rev-vdW-DF2 run on solid Mg(C5Me5)2, molecular crystal, space group P21/c, 6 formula units per primitive cell finished: average magnesium–carbon bond length = 2.302 Å, shortest C···H contact between neighbouring molecules = 2.62 Å, smallest intermolecular H–H separation = 2.14 Å, smallest intermolecular C–C separation = 3.34 Å